Computed values

Within HSE06 ΔSCF, an added Ag atom (bonded to 3 O at 2.18 to 2.35 Å and 1 Zn at 2.59 Å; 0.5 Å into the amorphous In3GaZn2O8 from the interface) at interstitial Ag (charge +1; 0.5 Å into the amorphous In3GaZn2O8 from the interface) in a stack of amorphous HfO2 on amorphous In3GaZn2O8 (remark: atoms' shifts narrowly missed their lab check; one small model of the interface; includes a wider rearrangement of the stack; atoms move off their sites) is found to have a difference of the Ag 3d binding energy from that of gaseous AgCl (the solid's counted from the valence band maximum of amorphous In3GaZn2O8, and the gas's from the vacuum level) of -10.30 eV.